With PBEsol (partly with r2SCAN force constants) + T-matrix and Boltzmann transport, we obtain for the O_C defect in zinc-blende silicon carbide (defect charge +2, conc. 1E20 cm-3, temp. 300 K, relaxation-time approx., w/o free-carrier scattering) (remark: the same calculation in r2SCAN missed its lab check on dopants that give free carriers; the defect's scattering is probably a little low; may not be converged in the phonon mesh) a phonon frequency at 50% cumulative lattice thermal conductivity of 3.6 THz and a phonon mean free path Λ corresponding to a normalized cumulative thermal conductivity of 50% of 940 nm.